HSE06 hybrid DFT predicts that interstitial H at the interface between SiO2 and Si0.75Ge0.25(110) strained to the Si lattice (Si0.75Ge0.25, 0.1 Å from interface 2, bonding to Si: 2 at charge +1, 1 at charge -1) (remark: one site in one model; its depth differs with its charge; this method missed its lab check; includes rebonding) has a configuration coordinate displacement ΔQ for the +1/-1 transition of 7.0 amu^½ Å.
DD-r²SCAN predicts that an interstitial ruthenium atom (Ru_i) in alpha-GaN (total magnetic moment 1 μB for q = +1 and 0 μB for q = 0, metastable configuration at q = 0) (remark: one charge is never the lowest (negative U)) has a configuration coordinate displacement ΔQ for the +1/0 transition of 6.60 amu^½ Å and a maximum ionic displacement between the +1 and 0 charge states of 0.46 Å.
HSE06 hybrid DFT predicts that a platinum atom occupying a silicon lattice site (PtSi) in 4H-SiC (h configuration on the Si sublattice, M(q = -1) = 3 μ_B, M(q = -2) = 2 μ_B) has a configuration coordinate displacement ΔQ for the -1/-2 transition of 0.77 amu^½ Å and a maximum ionic displacement between the -1 and -2 charge states of 0.08 Å.
HISS gives Bi on Hf's site in monoclinic HfO2 (P21/c) (net spin 1 μB at charge 0 and 0 μB at charge -1) (remark: one charge is never the lowest (negative U)) a configuration coordinate displacement ΔQ for the 0/-1 transition of 1.51 amu^½ Å and a maximum ionic displacement between the 0 and -1 charge states of 0.14 Å.
r2SCAN meta-GGA gives an interstitial cobalt atom (Co_i) in zinc-blende SiGe (F-43m) (ordered-alloy cell, N↑ − N↓ equivalent to 2 μB with defect charge +1 and 3 μB with defect charge 0) a configuration coordinate displacement ΔQ for the +1/0 transition of 0.33 amu^½ Å and a maximum ionic displacement between the +1 and 0 charge states of 0.01 Å.
DD-r²SCAN gives the nitrogen self-interstitial (N_i) in beta-Si3N4 (P6_3/m) (total magnetic moment 1 μB for q = -2 and 0 μB for q = -3, metastable configuration at q = -2) (remark: one charge is never the lowest (negative U); an unsure charge correction) a configuration coordinate displacement ΔQ for the -2/-3 transition of 1.35 amu^½ Å and a maximum ionic displacement between the -2 and -3 charge states of 0.13 Å.
HISS predicts that a sulfur atom occupying an oxygen lattice site (SO) in corundum (Al2O3) (net magnetization 0 μB (q = +4), 1 μB (q = +3)) (remark: it has rearranged away from the named sites; one charge is never the lowest (negative U); an unsure charge correction) has a configuration coordinate displacement ΔQ for the +4/+3 transition of 3.09 amu^½ Å and a maximum ionic displacement between the +4 and +3 charge states of 0.37 Å.
r2SCAN meta-GGA gives interstitial Ir in diamond cubic Si (Fd-3m) (net spin 0 μB at charge +1 and 1 μB at charge 0) (remark: the spin is unsure) a configuration coordinate displacement ΔQ for the +1/0 transition of 1.93 amu^½ Å and a maximum ionic displacement between the +1 and 0 charge states of 0.11 Å.
HSE06 hybrid DFT predicts that Si substituting for C close to the interface between SiO2 and 4H-SiC(11-20) (4H-SiC side of interface 2, depth 2.0 Å, site with 4 Si neighbors) (remark: one site in one model; includes a wider rearrangement of the stack; not converged with the cell's size; its depth differs with its charge; this method missed its lab check; includes rebonding) has a configuration coordinate displacement ΔQ for the +2/0 transition of 23.1 amu^½ Å.
HSE06 hybrid DFT gives an O vacancy near the interface of amorphous SiO2 on amorphous InGaZnO4 (model 2) (4.2 Å into the amorphous InGaZnO4 from interface 1, at a site bonded to 3 Ga) (remark: one site in one model; one charge is only metastable; the glass itself may hold the carrier; includes a wider rearrangement of the stack; not converged with the cell's size; a lower structure may be missing; this method missed its lab check; includes rebonding) a configuration coordinate displacement ΔQ for the +2/0 transition of 28.2 amu^½ Å.
HSE06 hybrid DFT gives a rhenium atom occupying a gallium lattice site (ReGa) in indium gallium zinc oxide (InGaZnO4) (P2/m) (no cation disorder, net spin moment per supercell 2 μB in charge state +2 and 3 μB in charge state +1) a configuration coordinate displacement ΔQ for the +2/+1 transition of 3.83 amu^½ Å and a maximum ionic displacement between the +2 and +1 charge states of 0.21 Å.
HISS predicts that an osmium atom occupying a silicon lattice site (OsSi) in α-quartz SiO2 (P3_221) (total magnetic moment 3 μB for q = -1 and 2 μB for q = -2, metastable configuration at q = -2) has a configuration coordinate displacement ΔQ for the -1/-2 transition of 2.30 amu^½ Å and a maximum ionic displacement between the -1 and -2 charge states of 0.17 Å.